Computed values

According to GGA-PBE, Ta3Co (Pnma) has a magnetic moment of 0.00 μB per atom. According to GGA-PBE, V$_{3}$N$_{2}$ (No. 139) has a magnetic moment of 0.00 μB per atom. According to r²SCAN+rVV10, In$_{2}$Se$_{3}$ (No. 141) has a magnetic moment of 0.00 μB per atom. According to GGA-PBE, LiInS2 (R32) has a magnetic moment of 0.00 μB per atom. At the r²SCAN level, NbO-type MoN shows a magnetic moment of 0.00 μB per atom. According to optB86b-vdW, CsSnSb (P63mc) has a magnetic moment of 0.00 μB per atom. According to r²SCAN, YPd (No. 63) has a magnetic moment of 0.00 μB per atom. According to r²SCAN+D4, As$_{3}$POS$_{5}$ (No. 1) has a magnetic moment of 0.00 μB per atom.